formula  space group  case  functional  remark  result
Sn<sub>3</sub>Si<sub>5</sub>  No. 1  aluminum replacing silicon (site 4 of 5), on 1 of 20 sublattice sites  GGA-PBEsol  -  lattice constant a 4.074 Å; lattice constant b 7.153 Å; lattice constant c 7.254 Å; mean distance from the doped site to its 4 nearest neighbours 2.558 Å; change in volume per atom 0.238 %
Cu<sub>2</sub>NiSn  No. 11  -  SevenNet-0 (machine-learned potential)  without LO-TO splitting  highest zone-center phonon 217 cm⁻¹
BaSn(001) surface  No. 63  slab thickness = 9.5 Å  GGA-PBE  -  surface energy 0.51 J/m²
ZnZr2  Fmmm  -  GGA-PBE  -  density of states within about 0.4 eV of the Fermi level 0.935 states/eV per atom